With PBEsol, we obtain for diffusion of the interstitial N along the (114)[1-10] symmetric tilt grain boundary in C11b MoSi2 (remark: not checked against measurements) a segregation energy relative to the same defect in bulk MoSi2 (negative = favourable) of -2.23 eV.

With PBEsol, we obtain for an isolated Hf adatom at a close-packed step edge of Ta(110) an E_step − E_terrace (adatom at the lower step edge) of -1.232 eV.